(1 1 0)-oriented monoclinic Ba₃Ag₄Sn₂ surface [C2/m, No. 12], 8.9 Å slab | HSE06 (remark: doubtful: it includes the strain energy of another functional's geometry) | surface energy: 0.7 J/m2